First-principles data

Within HISS, F on O's site in amorphous InGaZnO4 (cooled at 270 K/ps) (mean over sites) (remark: a learned potential made the glass; not checked against measurements; some of its traps are shallow in r2SCAN, and may ionise in a larger cell) is found to have a (-/+) charge transition level below the CBM of -0.34 eV. single hydrogen atom at an oxygen vacancy site in amorphous In-Ga-Zn oxide, cation ratio In:Ga:Zn = 2:3:1 (site-averaged value) was studied in HISS (remark: a learned potential made the glass; not checked against measurements; some of its traps are shallow in r2SCAN, and may ionise in a larger cell), where its (-/+) charge transition level below the CBM equals -0.30 eV and its E_CBM − ε(+1/-1), with any energy-lowering hop made in each charge state equals -0.36 eV. Within DD-PBE0, nitrogen incorporated in place of oxygen in an amorphous oxide of In, Ga and Zn in the atomic ratio 2:1:1 (4-fold O site, pre-defect distances 1.92/2.02 Å to Zn and 2.09/2.15 Å to In) (remark: a learned potential made the glass; not checked against measurements, and a related check on crystals missed; one site in one model) is found to have a (-/+) charge transition level below the CBM of 1.23 eV and a (-/+) charge transition level above the VBM of 1.85 eV. nitrogen substituting for oxygen in amorphous indium zinc oxide with In:Zn = 2:1 (in place of an O atom that was bonded to four In atoms at 2.07, 2.15, 2.23 and 2.52 Å) was studied in HSE06 (relaxed in HSE06) (remark: a learned potential made the glass; not checked against measurements, and a related check on crystals missed; one site in one model), where its (0/+) charge transition level below the CBM equals -0.07 eV, its (-/0) charge transition level below the CBM equals 0.47 eV, its (-/+) charge transition level above the VBM equals 1.85 eV, its (0/+) charge transition level above the VBM equals 2.12 eV and its (-/0) charge transition level above the VBM equals 1.58 eV. an interstitially incorporated O2 molecule in amorphous indium-zinc oxide (In:Zn molar ratio of 1:3) (at a site beside a void where it rests at charge 0 as a triplet O2 molecule, with O bonded to Zn at 2.36 Å, and O bonded to Zn at 2.31 Å) was studied in HISS (remark: a learned potential made the glass; not checked against measurements, and a related check on crystals missed; one site in one model; includes a lasting rearrangement of the glass), where its (2-/0) charge transition level below the CBM equals 1.30 eV and its (-/0) charge transition level below the CBM equals 1.57 eV.